{"formula": "β-ZrF₄(-111) surface", "case": "ligand transfer F* + BCl3 → Cl* + BFCl2, which hands Cl to a top Zr atom (originally bonded to 6 F), 1.80 nm² cell", "xc": "RPBE//r²SCAN+rVV10", "remark": "r2SCAN+rVV10 missed its lab check on barriers", "activation barrier (from the adsorbed state) [eV]": 0.36, "transition-state energy (relative to the separated reactants) [eV]": 0.75, "reverse barrier (from the adsorbed products) [eV]": 0.70, "overall barrier (largest rise from any state to a later one, desorption included) [eV]": 0.75}
{"formula": "aqueous acid attack by H₃O⁺ on cluster-modeled InSb (InCl₂(H₂O)-SbH₂) with hydrolytic In-Sb bond rupture", "case": "3 further explicit waters, etchant at 1 mol/L, hydrolysis", "xc": "ωB97M-V/SMD//B3LYP-D4", "remark": "this method missed its lab check; the metal has fewer neighbors than in many solids, so may react far more easily than its film; the metal may hold too few waters; ωB97M-V's barriers on metals are below measured ones", "gas-phase electronic part of the Gibbs energy barrier at 25 °C [kJ/mol]": 71.0, "continuum solvation part of the Gibbs energy barrier at 25 °C [kJ/mol]": -21.7, "zero-point part of the Gibbs energy barrier at 25 °C [kJ/mol]": -0.5, "thermal enthalpy part of the Gibbs energy barrier at 25 °C [kJ/mol]": -4.2, "entropic (-TΔS) part of the Gibbs energy barrier at 25 °C [kJ/mol]": 64.1}
{"formula": "D022 NbGa₃", "case": "r2SCAN structure", "xc": "LAK + Boltzmann transport with a constant mean free path", "remark": "the same calculation in r2SCAN missed its lab check", "apparent carrier density from the size of the mean Hall coefficient at 295 K [×10²² cm⁻³]": 0.846, "Hall mobility at 295 K per nm of mean free path [cm²/(V s)]": 1.30}
{"formula": "ScFeB₄", "sg": "Pbam", "case": "r2SCAN structure, axes c < a < b", "xc": "r²SCAN + Boltzmann transport with a constant relaxation time", "remark": "this method missed its lab check on Hall coefficients for a constant mean free path; a component's sign depends on the scattering that is assumed", "ordinary weak-field Hall coefficient at 295 K (negative if electron-like) (field along a) [×10⁻¹⁰ m³/C]": -2.30, "ordinary weak-field Hall coefficient at 295 K (negative if electron-like) (field along b) [×10⁻¹⁰ m³/C]": 0.474, "ordinary weak-field Hall coefficient at 295 K (negative if electron-like) (field along c) [×10⁻¹⁰ m³/C]": -11.0, "ordinary weak-field Hall coefficient at 295 K (negative if electron-like) (averaged over directions) [×10⁻¹⁰ m³/C]": -4.26}